Crystal & Symmetry & Theory & Result \\
\hline
Re₃Sb₂S₃ & P6̄2m & PBEsol & crystal density 10.51 g/cc; average nearest-neighbor distance ⟨dNN⟩ 2.488 Å; a-axis lattice constant 7.104 Å; lattice parameter c 3.246 Å; average Sb-site bond length (14 nearest neighbors) 2.950 Å \\
Mg4S2SeTe & P3m1 & r2SCAN & V/N 26.0 Å³ per atom \\